DFT results

crystal, space group, system, functional, μ(Sn) in the lowest-energy state [Bohr magnetons], "defect-induced volume change upon relaxation, lowest-energy state [Å3]", shortest Sn–B interatomic distance in the most stable configuration [Å], shortest Sn–Hf interatomic distance in the most stable configuration [Å]
HfB2, P6/mmm, Sn_i migration, DFT (r2SCAN), 0, 32.5, 2.11, 2.65